First-principles data

(110) Au4Nb surface in I4/m, #87, 9.0 Å thick layer; HSE06 hybrid DFT; mean density of states in a window of roughly ±0.2 eV centred on EF: 0.427 states/eV per atom
NbRuRhPt in Pmmm, neutral Rh vacancy, 32-atom cell, from the pure elements; r2SCAN+SOC (remark: doubtful: it includes the strain energy of another functional's geometry); formation energy E_f: 2.81 eV
SnSi5CGe5 in Pmm2, #25, neutral tin vacancy defect, supercell of 48 atoms; r2SCAN meta-GGA; average outward displacement of the defect's nearest neighbors: -0.396 Å; largest displacement of a host atom: 0.573 Å
CuAg3 in P4/nmm, #129; mTASK; mean density of states in a window of roughly ±0.2 eV centred on EF: 0.249 states/eV per atom